Simulation summary

Crystal  Case  Method  Remark  Result
(101)-oriented alpha-cristobalite SiO<sub>2</sub> with 4.9 Q3 Si-OH surface sites per nm²  band of the symmetric N-C stretch of CH3 bonded to N (mixed with the rock of CH3 bonded to N; Si-N stretch of N bonded to two C and Si; the higher in wavenumber of 2 such; one mode per cell) at the reacting site after the step Hf-O-H* + SiH(NMe2)3 → Hf-O-SiH(NMe2)2* + HNMe2 (earlier: HfCl4 binds at O-H and loses Cl as HCl, then H2O replaces the grafted group's Cl with OH, releasing HCl (three times)), supercell cross-section 1.6 nm²  PBEsol  the product may have lower forms  mean length of the stretching bonds 1.448 Å
β-Si3N4(0001) with 6.0 NH2 and 6.0 NH per nm²  band of the antisymmetric N-H stretch of hydrogen-bonded NH2 bonded to Si (one mode per cell) at the reacting site after the step N-H* + RuCp2 → N-Ru(C5H5)* + CpH, 1.5 nm² cell  PBEsol  the product may have lower forms  mean length of the stretching bonds 1.025 Å
bare molybdenum (110) substrate  band of the antisymmetric N-C stretch of CH3 bonded to N (mixed with the rock of CH3 bonded to N; one mode per cell) at the reacting site before the step NMe2* → MeN=CH2* + H* (earlier: NMe2 is adsorbed alone), supercell cross-section 1.1 nm²  rev-vdW-DF2  -  mean length of the stretching bonds 1.474 Å
bare Ir(111)  band of the antisymmetric C-H stretch of CH3 bonded to C (one mode per cell) at the reacting site after the step Pt(MeCp)Me3 → Pt(MeCp)Me2* + Me*, 1.0 nm² cell  r2SCAN+rVV10  other bonds also changed, which the equation doesn't show; the product may have lower forms  mean length of the stretching bonds 1.093 Å; Cartesian force constant between the bond's two atoms (along the bond) 30.0 eV/Å²
OH-terminated monoclinic HfO<sub>2</sub>(001) (7.6 bridging OH nm⁻²)  band of the O-H stretch of OH bonded to two Hf (one mode per cell) at the reacting site before the step O-H* + O-HfCl3* → (O)2HfCl2* + HCl (earlier: HfCl4 binds at O-H and loses Cl as HCl; one surface proton had also moved), supercell cross-section 1.1 nm²  r2SCAN+rVV10  -  mean length of the stretching bonds 0.961 Å; Cartesian force constant between the bond's two atoms (along the bond) 50.1 eV/Å²
hydrogen-covered 2×1 silicon (001) surface  band of the Si-B stretch of BH2 bonded to two Si (the lower in wavenumber of 2 such; one mode per cell) at the reacting site after the step BH3(g) + H* → BH2* + H2(g) (at a surface Si atom), supercell cross-section 2.4 nm²  r2SCAN+rVV10  other bonds also changed, which the equation doesn't show; the product may have lower forms  mean length of the stretching bonds 2.088 Å; Cartesian force constant between the bond's two atoms (along the bond) 5.1 eV/Å²
amorphous InGaZnO<sub>4</sub> surface carrying 6.9 × 10¹⁴ OH/cm²  band of the O-H stretch of hydrogen-bonded OH bonded to Ga and In (one mode per cell) at the reacting site before the step O-H* + MoO2Cl2 → O-MoO2Cl* + HCl, supercell cross-section 1.2 nm²  rev-vdW-DF2  one small patch, and a learned potential made the glass  mean length of the stretching bonds 0.995 Å
bare ruthenium (0001) substrate  band of the symmetric Ti-Cl stretch of Cl bonded to Ru and Ti (mixed with the Ti-Cl stretch of Cl bonded to two Ru and Ti; Ru-Ti stretch of Ti bonded to three Cl and Ru; one mode per cell) at the reacting site after the step TiCl4 → TiCl3* + Cl*, supercell cross-section 1.0 nm²  rev-vdW-DF2  the product may have lower forms  mean length of the stretching bonds 2.334 Å